Compound, Case, Theory, Remark, Result
Al3NO3 glass, "P replacing Al, site-averaged", DFT (r2SCAN), the same calculation in HSE06 failed its lab check in oxides; a learned potential made the glass, charge-state transition level (2+/+) referenced to the VBM 2.58 eV; charge-state transition level (+/0) referenced to the VBM 1.33 eV; charge-state transition level (0/−) referenced to the VBM 3.66 eV; charge-state transition level (2+/0) referenced to the VBM 1.96 eV
ZrSiO4 glass, "As replacing Si, site-averaged", hybrid DFT (HSE06), this method failed its lab check; a learned potential made the glass, charge-state transition level (+/0) referenced to the VBM 3.95 eV; charge-state transition level (+/0) under the CBM 1.62 eV; charge-state transition level (0/−) referenced to the VBM 2.13 eV; charge-state transition level (0/−) under the CBM 3.43 eV; charge-state transition level (+/−) referenced to the VBM 3.04 eV; charge-state transition level (+/−) under the CBM 2.53 eV